Simulation summary

Q: What does r2SCAN give for fcc Cu Σ11 (332)[1-10] symmetric tilt grain boundary containing W solute (substituting for Cu 3.6 Å from the boundary plane, one solute atom per 1.20 nm²) (remark: this method missed its lab check)?
A: The segregation energy from a substitutional site in bulk Cu (negative if bound) is -0.11 eV.

Task: estimate the r2SCAN result for W at the coincidence interface of Cu(111) with N-terminated TiN(111) (substituting for Cu 0.3 Å from the interface plane, one solute atom per 0.66 nm², matched at 4:3 surface cells, rotated by 30°, TiN strained by -2.4% and -2.4%) (remark: not checked against measurements; an idealized interface, with no sites tried inside the TiN; the two sides sheared, so it depends on the coverage).
Answer: segregation energy from a substitutional site in bulk Cu (negative if bound) -1.69 eV